Simulation summary

We ran r²SCAN on Zr in Cu and found that its stacking fault energy of the pure metal is 51.1 mJ/m² and its change in crystal volume due to one solute atom is 11.8 Å³.